DFT results

| compound | case | functional | remark | result |
|---|---|---|---|---|
| In-Ga-O in the amorphous phase (In:Ga at. ratio 3:1) | In atom (with a share of the trapped electrons; neighbours O at 2.06, 2.08, 2.20 and 2.24 Å; nearest metal In at 3.01 Å; 1.96 Å from the defect) at an O vacancy (charge 0; the missing O was bonded to 3 In and 1 Ga; nearest metals In at 1.7 Å, In at 2.0 Å, Ga at 2.4 Å, In at 2.7 Å and In at 3.6 Å) | r²SCAN | such values missed their lab check, which had only other elements; a learned potential made the glass; the sign means little, as η is near 1 | ¹¹⁵In nuclear quadrupole coupling constant (C_Q) 195 MHz; electric-field-gradient (EFG) asymmetry η 0.90 |
| cubic indium oxide | Ge$_{In}$–Mg$_{In}$ pair, charge +1, spin 1/2, on the In site with 6 O at a mean 2.18 Å and the In site with 6 O at a mean 2.19 Å, about C1 symmetry, nucleus: Mg with 6 O at 2.09 to 2.28 Å, part of the defect, 2.12 Å from the atom with the most spin | PBEsol on HSE06 geometries | a lower, rearranged state exists | C$_Q$(²⁵Mg) 5.75 MHz; net unpaired spin inside the atomic Voronoi polyhedron -0.005 electrons |